At the r2SCAN meta-GGA level, HfC (Fm3̄m, No. 225) (under (111)[112̄] shear, all other stress components relaxed) (remark: past the first instability in r2SCAN) shows a distance between the Hf-C neighbours that the load stretches most (at 21% shear strain) of 2.472 Å, a distance between the Hf-C neighbours that the load stretches most (at 24.5% shear strain) of 2.505 Å, a distance between the Hf-C neighbours that the load stretches most (at 28% shear strain) of 2.539 Å, a distance between the Hf-C neighbours that the load stretches most (at 31.5% shear strain) of 2.575 Å, a distance between the Hf-C neighbours that the load stretches most (at 35% shear strain) of 2.613 Å and a distance between the Hf-C neighbours that the load stretches most (at 38.5% shear strain) of 2.652 Å.